formula; space group; theory; in-plane (ab) electron effective mass [m₀]; electron effective mass along [001] [m₀]
Rb₅AuO₂S; P4/mmm; r2SCAN+rVV10; 0.82; 2.0